Calculated properties

Within LDA, Cr1 Ge2 Si2 W1 [Amm2] (remark: doubtful) is found to have an average DOS within approximately ±0.2 eV of the Fermi level of 0.161 states/eV per atom.
Co7 Ge6 Zr4 [Im-3m] (-1.5% uniaxial strain parallel to [001]) was studied in PBE, where its volume per atom equals 14.3 A^3/atom.
B2 lithium auride ((111)-plane biaxial strain: +3%) was studied in r2SCAN, where its average DOS within approximately ±0.2 eV of the Fermi level equals 0.214 states/eV per atom, its average v$_{F}$ equals 11.60 10⁵ m/s and its average in-plane stress (tensile positive) equals 3.461 GPa.
wurtzite zinc telluride [P6$_{3}$mc] was studied in PBEsol (remark: doubtful), where its low-frequency dielectric constant equals 11.0. In experiments on ZnTe (sphalerite, F-43m), the static permittivity is 9.67.
hexagonal gallium(III) phosphide (-1.5% biaxial strain parallel to (0001), zero out-of-plane strain) was studied in RPBE, where its harmonic mean of the directional hole effective masses equals 0.261 m₀. In the lab, unstrained GaP (F-43m) shows a hole mass of 0.5 m_e (298 K).
Within rev-vdW-DF2, C2 In4 Sn1 [R3m] is found to have an average DOS within approximately ±0.2 eV of the Fermi level of 0.298 states/eV per atom.
Within PBEsol, WCu [Pmma] (on the lattice of WIr) is found to have an average DOS within approximately ±0.2 eV of the Fermi level of 0.666 states/eV per atom, an average v$_{F}$ of 4.339 10⁵ m/s, a Drude ħω_p (rms average over x, y and z) of 5.444 eV and an orientationally averaged ρλ figure of merit of 8.898 10⁻¹⁶ Ω m².
A sheet of MgCdCl4 (on the lattice of MgZnCl4) was studied in PW91, where its IP equals 7.87 eV.
Within GFN1-xTB (tight binding), ordered AlAs$_{0.75}$P$_{0.25}$ [P-43m] is found to have a G$_{VRH}$ of 30.42 GPa, a Hill Young's modulus E$_{H}$ of 79.48 GPa, a single-crystal elastic constant C11 of 94.39 GPa, a single-crystal elastic constant C12 of 55.45 GPa and a single-crystal elastic constant C44 of 41.03 GPa.
Within r2SCAN, Ni2 O5 Sr1 Y1 [P4/mmm] is found to have a maximum spin magnetic moment on a single atom of 1.320 μ_B.
Within r2SCAN, Ag2La2Si3O10 [I4/mmm] is found to have a calculated E$_{gap}$ of 1.39 eV.
Within r²SCAN+rVV10, Sn2S3Se [Cm] (Cm order with 38% unlike pairs) is found to have a heat of formation of -0.56 eV per atom.